Computed values

amorphous In-Ga-Zn oxide (In:Ga:Zn = 10:1:1), O atom (bonded to 4 In at 2.09 to 2.30 Å) (the lower in coupling of 2 such), defect-free, quenched sample 6 by r2SCAN with semicore states (remark: such values missed their lab check; a learned potential made the glass) -> ¹⁷O C_Q 1.86 MHz